DD-PBE0 on HSE06 geometries predicts that the W_Hf-O_i associate in monoclinic HfO2 (q = +1, S = 1/2, approximately C1 symmetry) (remark: this charge is never the stable one) has a summed spin population Σρ(Hf) of -0.04 electrons, a summed spin population Σρ(O) of 1.04 electrons and a summed spin population Σρ(W) of 0.00 electrons.